Task: estimate the CCSD(T)//PBE0-D3(BJ) result for the gas-phase reaction SiH3(nBu) → SiH3 + nBu.
Answer: bond dissociation enthalpy at 298 K 353.9 kJ/mol

Task: estimate the optB88-vdW//r²SCAN+rVV10 result for the reaction [C5HF6O2]* + Ru(EtCp)2 → EtCp* + [C5HF6O2]Ru(EtCp) (Ru(EtCp)2 = bis(ethylcyclopentadienyl)ruthenium) at a full inhibitor layer of hexafluoroacetylacetone (enol) (bound by Hhfac + NH2* → C5HO2F6* + NH3; 1.7 per nm²), less one molecule per cell, on a-Si$_{3}$N$_{4}$ with an areal density of 4.3 per nm² for NH$_{2}$ and 4.3 per nm² for NH (in-plane cell area 1.16 nm²) (remark: not checked against measurements; from a constrained structure, not a true saddle; its edge-sharing tetrahedra may be unusually reactive; one patch of a glass that a learned potential made; the slab has a lower form).
Answer: transition-state energy (relative to the separated reactants) 4.24 eV and activation barrier (from the adsorbed state) 5.72 eV

Q: What does rev-vdW-DF2 on r²SCAN+rVV10 geometries give for the reaction Si-O + HCl → Si-Cl + H-O of one molecule with one Si-O bond in OSG network (SiCOH) of composition Si$_{27}$C$_{18}$O$_{45}$H$_{54}$ with 1.5 silicon atoms per CH3 group (one bond chosen as representative, 1.62 Å long, coordination 3 O + 1 C at the attacked Si and 2 Si at the leaving O, angle at that O 150°) (remark: the same calculation in r2SCAN+rVV10 missed its lab check on reaction energies; the glass is a bond-switching model)?
A: The reaction energy (from the free gas and the empty glass, negative if favourable) is 0.54 eV.

Q: What does HSE give for interstitial H near the interface of HfO2 on Si(001) (3.7 Å into the Si from interface 1, the upper (001) face of Si against HfO2, bonded to 2 Si at charge +1, bonded to 1 Si at charge -1) (remark: one site in one model; a metastable level; its depth differs with its charge; this method missed its lab check)?
A: The transition level above valence band of Si (0/-1) is 0.79 eV, the transition level below conduction band of Si (0/-1) is 0.33 eV, the transition level above valence band of amorphous HfO2 (0/-1) is 3.01 eV and the transition level below conduction band of amorphous HfO2 (0/-1) is 2.55 eV.

Task: estimate the HISS result for interstitial Mo in monoclinic HfO2 (P21/c) (net spin 2 μB at charge +4 and 1 μB at charge +3) (remark: the spin is unsure; an unsure charge correction; the host also self-traps holes; such values missed their lab check).
Answer: emission width at 0 K (hole capture at charge +3) 0.51 eV

Q: What does r²SCAN+rVV10 give for a single Ru adatom on Cu(100) with Zn in a quarter of its top layer (remark: not checked against measurements; the added element's arrangement is assumed)?
A: The hopping diffusion barrier in the easiest direction is 0.879 eV and the barrier for exchange with a surface atom is 0.748 eV.

Q: What does ωB97M-V//ωB97X-D3(BJ) give for gaseous As(NCO)3 (name: tris(isocyanato)arsine)?
A: The change in the cation's energy on relaxing from the neutral's geometry is -0.66 eV.

Q: What does optB88-vdW//rev-vdW-DF2 give for AlH(CH3)2Cl* + RuCl3* → Ru(CH3)Cl3* + AlH(CH3)Cl* on RuAl(100) (Al termination) (remark: this method puts whole depositions too far uphill; a bond is so stretched that an adsorbate may be little more than its pieces)?
A: The reaction energy (each species adsorbed separately) is -0.28 eV.